Computed values

Task: estimate the r2SCAN result for Na2LiInBr2Cl4 in P1, #1.
Answer: mean distance from Cl to its 4 nearest neighbours 2.679 Å